DFT results

Zr2Os3Ir (R-3m); DFT-r2SCAN; average volume per atom: 16.8 Å³/atom